r2SCAN predicts that MnRhZn6 (P4/mmm) has an energy width of the hyperbolic regime of 0.00 eV, a C* of 13, a CIELAB L* of 83.5, a CIELAB a* of 0.00, a CIELAB yellow-blue coordinate b* of 13 and a lowest principal plasma energy of 2.69 eV. r2SCAN gives TbCu6Al6 (Immm) an energy width of the hyperbolic regime of 0.00 eV, a C* of 2, a CIELAB L* of 80, a CIELAB a* of -1, a CIELAB yellow-blue coordinate b* of 2 and a lowest principal plasma energy of 4.91 eV. r2SCAN gives SrBi3O6 (R-3) an energy width of the hyperbolic regime of 1.00 eV, a C* of 4, a CIELAB L* of 49, a CIELAB a* of 3, a CIELAB yellow-blue coordinate b* of 3.1 and a fraction of incident solar radiation absorbed by a flat surface of 77 %. r2SCAN predicts that ZrCu2Al5 (I4/mmm) has an energy width of the hyperbolic regime of 0.14 eV, a C* of 1, a CIELAB L* of 79, a CIELAB a* of -1, a CIELAB yellow-blue coordinate b* of 1 and a lowest principal plasma energy of 3.44 eV. r2SCAN predicts that Sc2Ni6C (P4/mmm) has an energy width of the hyperbolic regime of 0.00 eV, a C* of 8, a CIELAB L* of 79, a CIELAB a* of 1, a CIELAB yellow-blue coordinate b* of 8 and a lowest principal plasma energy of 2.15 eV. r2SCAN predicts that Ti3SiC2 (P63/mmc) has an energy width of the hyperbolic regime of 0.00 eV, a C* of 2, a CIELAB L* of 76.7, a CIELAB a* of 0.00, a CIELAB yellow-blue coordinate b* of 2 and a lowest principal plasma energy of 4.02 eV. r2SCAN predicts that TiVGeC (P63mc) has an energy width of the hyperbolic regime of 0.00 eV, a C* of 3, a CIELAB L* of 75, a CIELAB a* of -1, a CIELAB yellow-blue coordinate b* of 2 and a lowest principal plasma energy of 3.74 eV. r2SCAN predicts that Hf2ZnN (P63/mmc) has an energy width of the hyperbolic regime of 0.00 eV, a C* of 5, a CIELAB L* of 77, a CIELAB a* of 5, a CIELAB yellow-blue coordinate b* of -1 and a lowest principal plasma energy of 2.87 eV. r2SCAN gives ScTiNi2Sn2 (R3m) an energy width of the hyperbolic regime of 0.00 eV, a C* of 2, a CIELAB L* of 76, a CIELAB a* of -2, a CIELAB yellow-blue coordinate b* of 1 and a lowest principal plasma energy of 2.14 eV. r2SCAN predicts that NbMoB (Cmcm) has an energy width of the hyperbolic regime of 0.00 eV, a C* of 3, a CIELAB L* of 78.6, a CIELAB a* of 0.00, a CIELAB yellow-blue coordinate b* of 3 and a lowest principal plasma energy of 4.37 eV. r2SCAN gives Mg2WN3 (C2/c) an energy width of the hyperbolic regime of 0.54 eV, a C* of 14, a CIELAB L* of 50, a CIELAB a* of 14, a CIELAB yellow-blue coordinate b* of 1 and a fraction of incident solar radiation absorbed by a flat surface of 72 %. r2SCAN predicts that Pd8Te (I4/mmm) has an energy width of the hyperbolic regime of 0.00 eV, a C* of 6, a CIELAB L* of 86, a CIELAB a* of 0.00, a CIELAB yellow-blue coordinate b* of 6 and a lowest principal plasma energy of 4.23 eV. r²SCAN+rVV10 gives Pd5Ge (C2/m) an energy width of the hyperbolic regime of 0.00 eV, a C* of 6, a CIELAB L* of 83, a CIELAB a* of 0.00, a CIELAB yellow-blue coordinate b* of 6 and a lowest principal plasma energy of 3.43 eV. r2SCAN gives BaPdGe2 (Pmmn) an energy width of the hyperbolic regime of 0.60 eV, a C* of 1, a CIELAB L* of 70, a CIELAB a* of 0.00, a CIELAB yellow-blue coordinate b* of 1 and a lowest principal plasma energy of 1.24 eV. r2SCAN gives RhPd2Be3 (P-3m1) an energy width of the hyperbolic regime of 0.00 eV, a C* of 4, a CIELAB L* of 78, a CIELAB a* of 3, a CIELAB yellow-blue coordinate b* of 3 and a lowest principal plasma energy of 4.52 eV. r2SCAN predicts that PtGaGe (F-43m) has an energy width of the hyperbolic regime of 0.00 eV, a C* of 5, a CIELAB L* of 78, a CIELAB a* of 5, a CIELAB yellow-blue coordinate b* of 3 and a lowest principal plasma energy of 6.96 eV. r2SCAN predicts that TiTa2Mo (Immm) has an energy width of the hyperbolic regime of 0.00 eV, a C* of 5, a CIELAB L* of 76.9, a CIELAB a* of 5, a CIELAB yellow-blue coordinate b* of 2 and a lowest principal plasma energy of 4.80 eV. r2SCAN gives B20 CoSi (P213) an energy width of the hyperbolic regime of 0.00 eV, a C* of 3, a CIELAB L* of 72, a CIELAB a* of -3, a CIELAB yellow-blue coordinate b* of 1 and a fraction of incident solar radiation absorbed by a flat surface of 54 %. r2SCAN predicts that Ti2GeSi3 (C2221) has an energy width of the hyperbolic regime of 0.00 eV, a C* of 2, a CIELAB L* of 76, a CIELAB a* of 0.00, a CIELAB yellow-blue coordinate b* of 2 and a lowest principal plasma energy of 4.93 eV. r2SCAN gives delta′-Ti2N (I41/amd) an energy width of the hyperbolic regime of 0.00 eV, a C* of 1, a CIELAB L* of 78, a CIELAB a* of 0.00, a CIELAB yellow-blue coordinate b* of 1 and a lowest principal plasma energy of 2.72 eV. r²SCAN+rVV10 gives Sc2BiSe (R-3m) an energy width of the hyperbolic regime of 0.09 eV, a C* of 3, a CIELAB L* of 70, a CIELAB a* of -1, a CIELAB yellow-blue coordinate b* of -2 and a lowest principal plasma energy of 2.91 eV. r2SCAN gives Zr3Te2 (I4/mmm) an energy width of the hyperbolic regime of 0.00 eV, a C* of 5, a CIELAB L* of 70, a CIELAB a* of -2, a CIELAB yellow-blue coordinate b* of -4 and a lowest principal plasma energy of 1.35 eV. r2SCAN predicts that YCoC2 (Amm2) has an energy width of the hyperbolic regime of 0.15 eV, a C* of 7, a CIELAB L* of 65.4, a CIELAB a* of 3, a CIELAB yellow-blue coordinate b* of -6 and a lowest principal plasma energy of 1.96 eV. r2SCAN gives Mn2Ni5Ge (P4/mmm) an energy width of the hyperbolic regime of 0.00 eV, a C* of 7, a CIELAB L* of 80, a CIELAB a* of -2, a CIELAB yellow-blue coordinate b* of 6 and a lowest principal plasma energy of 4.56 eV. r²SCAN+rVV10 predicts that Ag2HgSnSe4 (Pmn21) has an energy width of the hyperbolic regime of 0.00 eV, a C* of 4, a CIELAB L* of 60, a CIELAB a* of 2, a CIELAB yellow-blue coordinate b* of -4 and a fraction of incident solar radiation absorbed by a flat surface of 72 %. r2SCAN gives Sc3Zn11 (Immm) an energy width of the hyperbolic regime of 0.00 eV, a C* of 6, a CIELAB L* of 78, a CIELAB a* of 2, a CIELAB yellow-blue coordinate b* of 5 and a lowest principal plasma energy of 3.51 eV. r2SCAN gives Ca3Pt4Al7 (C2/m) an energy width of the hyperbolic regime of 0.00 eV, a C* of 2, a CIELAB L* of 83, a CIELAB a* of 1, a CIELAB yellow-blue coordinate b* of 2 and a lowest principal plasma energy of 2.68 eV. r2SCAN gives HfNiBi (Pmma) an energy width of the hyperbolic regime of 0.37 eV, a C* of 4, a CIELAB L* of 74, a CIELAB a* of 4, a CIELAB yellow-blue coordinate b* of 2 and a lowest principal plasma energy of 1.19 eV. r2SCAN predicts that IrCu3 (Pnma) has an energy width of the hyperbolic regime of 0.00 eV, a C* of 1, a CIELAB L* of 83, a CIELAB a* of 0.00, a CIELAB yellow-blue coordinate b* of -1 and a lowest principal plasma energy of 2.78 eV. r2SCAN gives YMg2Pd5 (I4/mmm) an energy width of the hyperbolic regime of 0.00 eV, a C* of 4.6, a CIELAB L* of 76, a CIELAB a* of 2, a CIELAB yellow-blue coordinate b* of -4 and a lowest principal plasma energy of 4.24 eV. r2SCAN predicts that Y4Ni3Al (Pmm2) has an energy width of the hyperbolic regime of 0.00 eV, a C* of 3, a CIELAB L* of 80, a CIELAB a* of 1, a CIELAB yellow-blue coordinate b* of 2 and a lowest principal plasma energy of 1.61 eV. r2SCAN gives NiCuAl (Cmcm) an energy width of the hyperbolic regime of 0.00 eV, a C* of 23, a CIELAB L* of 79.2, a CIELAB a* of 2, a CIELAB yellow-blue coordinate b* of 23 and a lowest principal plasma energy of 5.00 eV.